Computed values

At the PBEsol level, NiCo2Sn2 in Pmma, #51 shows a net magnetic moment of 0.13 μB per atom.
At the HSE06 level, Au3CoIn2 in P3m1 shows a computed band gap of 0.00 eV.
At the r2SCAN level, CaSn2Te3 in Immm, #71 (remark: doubtful) shows a mean electron effective mass of 0.13 electron masses.
According to HSE06, Pt4MgGa5 in Cm, #8 (+2% [001] uniaxial strain) has a volume of 16.7 Å³ per atom.
According to PET-OMAD-S (machine-learned potential), Ge3SeTe2 in P3m1 has a bulk modulus of 41 GPa.
At the r2SCAN level, Fe7Ru in Fm-3m, #225 shows a density of 8.123 g/cm³, a mean distance to the nearest neighbour of 2.610 Å, a lattice constant a of 7.382 Å and a mean distance from the Ru site to its 12 nearest neighbours of 2.610 Å.
At the PET-MAD-S 1.6 (machine-learned potential) level, V6AlSn in P3, #143 shows a volume of 14.4 Å³ per atom.
At the LDA level, Ba3CoV2O9 in P-3m1, #164 shows a computed band gap of 0.00 eV.